1. NbSnS2Se2 [No. 164], indium on the tin site (In_Sn), substitution level 1/4: r2SCAN-L density of states within about 0.4 eV of the Fermi level 0.411 states/eV per atom
2. Y4AsP2Se [No. 10]: r2SCAN+SOC density of states within about 0.4 eV of the Fermi level 0.224 states/eV per atom
3. Y3Ir2Pd [No. 12], nickel on the palladium site (Ni_Pd), substitution level 1/4: TM density of states within about 0.4 eV of the Fermi level 0.473 states/eV per atom
4. Ni3C [R-3c], Ta substituting for Ni, 4.17% Ta: vdW-DF-C09 density of states within about 0.4 eV of the Fermi level 0.610 states/eV per atom
5. Zr3NbS8 [No. 166]: rVV10 density of states within about 0.4 eV of the Fermi level 0.362 states/eV per atom
6. Ca2BiO4 [No. 227]: mBEEF density of states within about 0.4 eV of the Fermi level 0.349 states/eV per atom
7. ZrPtSe2Te2 [No. 156], neutral tellurium monovacancy (V_Te) (site 4 of 4), simulation box of 36 atoms: OFR2 (remark: doubtful) density of states within about 0.4 eV of the Fermi level 0.322 states/eV per atom
8. ZrPt2Se6 [No. 164]: GFN1-xTB (tight binding) (remark: doubtful: it relaxed to a cell whose proportions differ from the given one's by over 8%) density of states within about 0.4 eV of the Fermi level 0.838 states/eV per atom
9. Mg6LaCu2 [No. 123], manganese on the copper site (Mn_Cu), Mn doping level: 25%: r2SCAN (remark: doubtful: the k-mesh, or the interpolation on it, may be too coarse) density of states within about 0.4 eV of the Fermi level 0.503 states/eV per atom, spin polarisation near the Fermi level -2.69 %
10. HfPt2NiSi4 [Pm], Au substituting for Pt (9-fold site), 1 in 8: BLYP density of states within about 0.4 eV of the Fermi level 0.363 states/eV per atom
11. La4As2TeS [Imma]: rMS-RPBEl density of states within about 0.4 eV of the Fermi level 0.414 states/eV per atom
12. YHfGe [No. 129]: optB88-vdW density of states within about 0.4 eV of the Fermi level 0.775 states/eV per atom
13. La2Pt3Zn2 [P21/m]: r2SCAN density of states within about 0.4 eV of the Fermi level 0.496 states/eV per atom
14. YRh2Pt [C2/m]: r2SCAN density of states within about 0.4 eV of the Fermi level 0.636 states/eV per atom
15. rock salt indium monotelluride, iridium on the indium site (Ir_In), substitution level 1/16: PBEsol density of states within about 0.4 eV of the Fermi level 0.405 states/eV per atom
16. Zr4InGeN2 [No. 187], neutral germanium-on-indium antisite (Ge_In), simulation box of 32 atoms: MVS density of states within about 0.4 eV of the Fermi level 0.427 states/eV per atom